{"formula": "wurtzite GaN", "sg": "P6_3mc", "case": "chromium substitutional on gallium (Cr_Ga), charge -1, spin 2, about C3v symmetry, nucleus: Ga with 4 N at 1.89 to 1.96 Å, 3.2 Å from the atom with the most spin, mean of 6 alike", "xc": "PBEsol on HSE06 geometries", "remark": "the isotropic part lacks core polarization", "isotropic ⁶⁹Ga hyperfine coupling a [MHz]": 21.7, "axial ⁶⁹Ga hyperfine coupling b (A∥ = a + 2b) [MHz]": -0.79}